Calculated properties

| Crystal | Case | Functional | Remark | Result |
|---|---|---|---|---|
| aqueous conversion of [CeF4(H2O)3]⁻ (distorted capped trigonal prismatic, doublet) to [CeF4(H2O)]⁻ (trigonal bipyramidal, doublet) | water in the balanced reaction taken as liquid | r2SCAN-D4/SMD//B3LYP-D4 with no outer waters | not checked against measurements; Ce's f orbital was held fixed, which can move it by several kJ/mol | change in standard Gibbs free energy at 25 °C -9.8 kJ mol⁻¹ |
| thermal ALD of CuAl on Al/Cu-terminated η2-CuAl(001) (axes b < c < a) from Cu(hfac)(cod), then Al(CH3CH(CH2)CH3)3 | doses: 10 Pa for 2 s then 100 Pa for 10 s, with 5 s purges, cod: 1,5-cyclooctadiene, hfac: hexafluoroacetylacetonate | a mean-field microkinetic model on optB88-vdW//rev-vdW-DF2 (worse than guessing on published processes) | this model missed its lab check; the precursor already loosens a ligand as it lands; the model has no sink for the precursor's carbon, so any that stays limits growth; saturation is unsure, as dense layers rebuild the surface; the cycles deposit an excess of the co-reactant's metal, with solid C favoured; the co-reactant alone keeps depositing its own metal | net Al growth per cycle at 400 °C 2.6 atoms/nm²; net Cu growth per cycle at 400 °C 0.00 atoms/nm² |